## a-In–Ga–Zn–O with cation ratio In:Ga:Zn = 1:1:4, Zn atom (neighbours O at 1.87, 1.89 and 1.94 Å; nearest metal Ga at 2.65 Å; 2.23 Å from the defect) at an O vacancy (charge +2; the missing O was bonded to 1 In and 2 Zn; nearest metals Zn at 1.9 Å, Zn at 2.2 Å, Zn at 2.6 Å, In at 3.0 Å and In at 3.4 Å)
HSE06 on r2SCAN geometries results
remark: such values missed their lab check; a learned potential made the glass
quadrupole coupling C_Q of ⁶⁷Zn: 48.3 MHz
field-gradient asymmetry η: 0.62

## a-In–Ga–Zn–O with cation ratio In:Ga:Zn = 1:3:6, Zn atom (bonded to 4 O at 1.87 to 2.32 Å), non-defective cell, melt-quench realization 8
HSE06 on r2SCAN geometries results
remark: such values missed their lab check; a learned potential made the glass
quadrupole coupling C_Q of ⁶⁷Zn: -36.7 MHz

## amorphous In-Zn mixed oxide with a molar In-to-Zn ratio of 1:1, Zn atom (bonded to 4 O; 2.69 Å from the defect) at an O vacancy (charge +2; the missing O was bonded to 2 In and 2 Zn; nearest metals In at 2.4 Å, In at 2.7 Å, Zn at 2.7 Å, Zn at 2.7 Å and Zn at 2.7 Å)
LAK on r2SCAN geometries results
remark: such values missed their lab check; a learned potential made the glass
quadrupole coupling C_Q of ⁶⁷Zn: 25.3 MHz

## amorphous In-Zn oxide (In:Zn = 1:2), Zn atom (bonded to 4 O at 1.93 to 2.00 Å), defect-free, quenched sample 3
HSE06 on r2SCAN geometries results
remark: such values missed their lab check; a learned potential made the glass
quadrupole coupling C_Q of ⁶⁷Zn: 17.6 MHz

## a-In–Ga–Zn–O with cation ratio In:Ga:Zn = 5:1:6, Zn atom (bonded to 4 O; 2.76 Å from the defect) at interstitial H (charge -1; as a hydroxyl; nearest metals Zn at 2.3 Å, Zn at 2.4 Å, Zn at 2.5 Å, In at 2.5 Å and Zn at 2.8 Å)
HSE06 on r2SCAN geometries results
remark: such values missed their lab check; a learned potential made the glass; it may ionize in a larger cell; metals trap two of the electrons, and in HSE06 such forms are almost never as stable as charge +1
quadrupole coupling C_Q of ⁶⁷Zn: -15.2 MHz

## a-In–Ga–Zn–O with cation ratio In:Ga:Zn = 3:2:1, Zn atom (bonded to 4 O; 3.19 Å from the defect) at interstitial H (charge -1; as H on metal; nearest metals In at 1.8 Å, In at 1.9 Å, Ga at 2.9 Å, Ga at 3.0 Å and Ga at 3.1 Å)
HSE06 on r2SCAN geometries results
remark: such values missed their lab check; a learned potential made the glass; usually not the lowest form at this charge; includes a lasting rearrangement of the glass; the sign means little, as η is near 1
quadrupole coupling C_Q of ⁶⁷Zn: 19.0 MHz

## a-In–Ga–Zn–O with cation ratio In:Ga:Zn = 1:1:2, Zn atom (bonded to 4 O; 3.47 Å from the defect) at an O vacancy holding one H (charge -1; as H on metal; the missing O was bonded to 2 In and 2 Zn; nearest metals Zn at 1.9 Å, In at 2.1 Å, Zn at 2.7 Å, In at 3.0 Å and Ga at 3.2 Å)
HSE06 on r2SCAN geometries results
remark: such values missed their lab check; a learned potential made the glass; metals trap two of the electrons, and in HSE06 such forms are almost never as stable as charge +1
quadrupole coupling C_Q of ⁶⁷Zn: -31.6 MHz

## amorphous Ga-Zn mixed oxide with a molar Ga-to-Zn ratio of 2:1, Zn atom (bonded to 4 O; 3.43 Å from the defect) at an O vacancy holding one H (charge -1; as H on metal; the missing O was bonded to 3 Ga; nearest metals Ga at 1.7 Å, Ga at 1.8 Å, Ga at 2.2 Å, Zn at 2.9 Å and Ga at 3.1 Å)
HSE06 on r2SCAN geometries results
remark: such values missed their lab check; a learned potential made the glass; metals trap two of the electrons
quadrupole coupling C_Q of ⁶⁷Zn: 22.8 MHz

## amorphous Ga-Zn mixed oxide with a molar Ga-to-Zn ratio of 1:5, Zn atom (bonded to 4 O at 1.94 to 2.04 Å) (the lower in coupling of 2 such), non-defective cell, melt-quench realization 6
HSE06 on r2SCAN geometries results
remark: such values missed their lab check; a learned potential made the glass
quadrupole coupling C_Q of ⁶⁷Zn: -14.5 MHz

## a-In–Ga–Zn–O with cation ratio In:Ga:Zn = 2:3:1, Zn atom (bonded to 4 O at 1.88 to 2.08 Å), non-defective cell, melt-quench realization 8
r²SCAN results
remark: such values missed their lab check; a learned potential made the glass
quadrupole coupling C_Q of ⁶⁷Zn: 23.2 MHz
field-gradient asymmetry η: 0.57

## amorphous In-Zn mixed oxide with a molar In-to-Zn ratio of 1:3, Zn atom (bonded to 4 O; 2.97 Å from the defect) at interstitial H (charge -1; as a hydroxyl; nearest metals Zn at 2.4 Å, Zn at 2.4 Å, Zn at 2.7 Å, Zn at 2.8 Å and Zn at 2.9 Å)
HSE06 on r2SCAN geometries results
remark: such values missed their lab check; a learned potential made the glass; it may ionize in a larger cell; metals trap two of the electrons, and in HSE06 such forms are almost never as stable as charge +1; includes a lasting rearrangement of the glass
quadrupole coupling C_Q of ⁶⁷Zn: -16.4 MHz

## amorphous In-Ga-Zn oxide (In:Ga:Zn = 5:1:3), Zn atom (bonded to 4 O; to 5 O without the defect; 3.64 Å from the defect) at an O vacancy (charge +2; the missing O was bonded to 1 In, 1 Ga and 1 Zn; nearest metals Ga at 1.8 Å, Zn at 2.1 Å, In at 2.4 Å, Zn at 3.3 Å and In at 3.4 Å)
LAK on r2SCAN geometries results
remark: such values missed their lab check; a learned potential made the glass
quadrupole coupling C_Q of ⁶⁷Zn: 25.7 MHz

## amorphous Ga-Zn oxide (Ga:Zn = 1:1), Zn atom (bonded to 4 O; 3.23 Å from the defect) at an O vacancy (charge +2; the missing O was bonded to 2 Ga and 1 Zn; nearest metals Ga at 2.0 Å, Ga at 2.1 Å, Zn at 2.1 Å, Ga at 2.2 Å and Ga at 3.2 Å)
LAK on r2SCAN geometries results
remark: such values missed their lab check; a learned potential made the glass; includes a lasting rearrangement of the glass
quadrupole coupling C_Q of ⁶⁷Zn: -22.6 MHz

## a-In–Ga–Zn–O with cation ratio In:Ga:Zn = 2:1:3, Zn atom (bonded to 4 O; 3.97 Å from the defect) at an O vacancy (charge +2; the missing O was bonded to 1 Ga and 3 Zn; nearest metals Zn at 2.2 Å, Ga at 2.2 Å, Zn at 2.2 Å, Zn at 2.6 Å and Ga at 3.2 Å)
r²SCAN results
remark: such values missed their lab check; a learned potential made the glass; includes a lasting rearrangement of the glass
quadrupole coupling C_Q of ⁶⁷Zn: 23.1 MHz
field-gradient asymmetry η: 0.72

## amorphous In-Ga-Zn oxide (In:Ga:Zn = 3:1:1), Zn atom (bonded to 5 O; 2.70 Å from the defect) at an O vacancy holding one H (charge +1; as H on metal; the missing O was bonded to 2 In, 1 Ga and 1 Zn; nearest metals Ga at 1.7 Å, In at 2.2 Å, In at 2.3 Å, Zn at 2.7 Å and Ga at 3.2 Å)
LAK on r2SCAN geometries results
remark: such values missed their lab check; a learned potential made the glass; includes a lasting rearrangement of the glass
quadrupole coupling C_Q of ⁶⁷Zn: -26.1 MHz

## amorphous In-Zn mixed oxide with a molar In-to-Zn ratio of 2:1, Zn atom (bonded to 4 O at 1.94 to 2.10 Å), non-defective cell, melt-quench realization 3
r²SCAN results
remark: such values missed their lab check; a learned potential made the glass
quadrupole coupling C_Q of ⁶⁷Zn: 41.6 MHz
field-gradient asymmetry η: 0.47